Computed values

At the HSE06 level, the silicon atom hopping along the O-Si⁴⁺-O linkage at a thick interface between Si(001) and SiO2 (model A, around site 18, Si-O-Si bond angles of 136° and 129°) at a strain of +0.7% shows a defect formation energy E_form, taking the atom in crystalline silicon as the reference of 4.11 eV, a reaction energy ΔE for the diffusion step of 0.818 eV and a migration energy barrier of 1.14 eV.